Calculated properties

diamond cubic Si [Fd-3m], Ge on Si's site next to interstitial O, charge 0 | r2SCAN meta-GGA (remark: such values missed their lab check; one k-point can split like atoms by about 0.3 eV; the frozen core may make Si's shifts 10 to 20% too large) | initial-state Si 2p core-level shift ΔE_B with respect to the perfect crystal for the atom at 3.6 Å from the defect centre 0.02 eV | ΔE_B(Si 2p) relative to the perfect crystal (initial state, mean of 2 atoms 3.7 Å from the defect centre) -0.16 eV | initial-state Si 2p core-level shift ΔE_B with respect to the perfect crystal for the atom at 4.6 Å from the defect centre -0.20 eV | initial-state Si 2p core-level shift ΔE_B with respect to the perfect crystal for the atom at 4.7 Å from the defect centre 0.06 eV | initial-state Si 2p core-level shift ΔE_B with respect to the perfect crystal for the atom at 5.0 Å from the defect centre 0.02 eV | initial-state Si 2p core-level shift ΔE_B with respect to the perfect crystal for the atom at 5.2 Å from the defect centre 0.06 eV